crystal	case	method	remark	log₁₀ of the net reaction rate per surface site (s⁻¹) at 150 °C, side reactions ignored	log₁₀ of the net reaction rate per surface site (s⁻¹) at 250 °C, side reactions ignored	log₁₀ of the net reaction rate per surface site (s⁻¹) at 350 °C, side reactions ignored
amorphous SiO2 with 4.1×10¹⁴ OH/cm²	reaction [C4H10O3P]* + Ru(tmm)(CO)3 → [C4H10O3P]Ru(tmm)(CO)2* + CO (Ru(tmm)(CO)3 = tricarbonyl(trimethylenemethane)ruthenium) at a full inhibitor layer of butylphosphonic acid (bound by BuPO3H2 + OH* → PC4H10O3* + H2O; 3.4 per nm²), 1.45 nm² periodic slab, gas held at 10 Pa	transition-state theory on r2SCAN+rVV10	not checked against measurements; an unconfirmed saddle; one patch of a glass that a learned potential made; the slab has a lower form; with estimated vibrations	-16.0	-13.3	-11.4